1. adsorbed NO on chd-precovered (1.9 nm⁻²) Ru(0001), 1.59 nm² cell, chd: 1,3-cyclohexadiene: rev-vdW-DF2 shortest N–Ru bond length between adsorbate and surface 2.02 angstrom, N-O bond length of the adsorbed species 1.25 angstrom